Computed values

According to HSE06+D3(BJ), an atomically thin sheet of PtSn4S5Se5 (space group Cm) (1 layer) (remark: doubtful) has an IP of 6.5 eV. According to r2SCAN, the Al_B defect in Co3FeYB (space group P6/mmm) (1 in 6) has a lattice parameter along the a axis of 5.051 Å, a c-axis length of 6.941 Å, an average bond length at the dopant site (6 nearest neighbors) of 2.262 Å and a change in average atomic volume of 2.938 %. According to r2SCAN, the (11-20) ScLuLa2O6 surface (space group P-6m2) (7.5 Å film) has an E_surf of 1.0 J/m2. According to HISS, InTi3 (space group Fm-3m) has a density of electronic states g(E) within roughly 0.2 eV on either side of the Fermi level of 0.429 states/eV per atom, a spin polarization near the Fermi level of 5.14 % and a maximum spin magnetic moment on a single atom of 1.854 Bohr magnetons. At the PBEsol level, Nb3TaHf4N8 (space group Pm) shows a density of electronic states g(E) within roughly 0.4 eV on either side of the Fermi level of 0.273 states/eV per atom. According to vdW-DF-cx, the (001) Ga2Ti surface (space group I41/amd) (6.0 Å film) (remark: doubtful: it includes the strain energy of another functional's geometry) has an E_surf of 1.6 J/m2. According to HSE06, BiSr2SbO4BrCl (space group Pm) has a calculated band gap of 4.5 eV. At the AM05 level, the neutral Y_Pt defect in PtRhY (space group Imma) (36-atom cell, from the pure elements) (remark: doubtful: it includes the strain energy of another functional's geometry) shows a defect formation energy of 1.6 eV. According to r2SCAN, the (010) Au6Pd2Cr surface (space group C2/m) (6.0 Å film) (remark: not the ground state) has a density of electronic states g(E) within roughly 0.2 eV on either side of the Fermi level of 0.381 states/eV per atom and a maximum spin magnetic moment on a single atom of 4.079 Bohr magnetons. At the OFR2 level, an atomically thin sheet of In2Te3 (space group P1) (1 layer) shows an IP of 5.1 eV. According to r2SCAN+rVV10, the Li_Mg defect in In4CuMg (space group I4/mcm) (1 in 4) has a substitutional energy of -0.5 eV. At the HSE06 level, the (110) MoTi4 surface (space group I4/m) (10.1 Å film) shows a density of electronic states g(E) within roughly 0.2 eV on either side of the Fermi level of 0.975 states/eV per atom.